Computed values

r²SCAN+rVV10//rev-vdW-DF2 gives the reaction Ru(dmpd)2* → Ru(CH3C(CH2)CHC(CH2)CH2)(dmpd)* + H* on Ru(10-15) precovered with 1.2 dmpd per nm² (1.69 nm² cell, dmpd: 2,4-dimethylpentadienyl) (remark: the same calculation in rev-vdW-DF2 missed its lab check on clean surfaces' barriers; it binds differently on the clean surface) an energy of the transition state less that on the clean surface, both relative to the gas of 1.30 eV.